Simulation summary

MnFeNi2 [I-4m2], (100) surface, 5.3 Å film
functional: MACE-MPA-0 (machine-learned potential)
surface energy γ: 2.2 J/m^2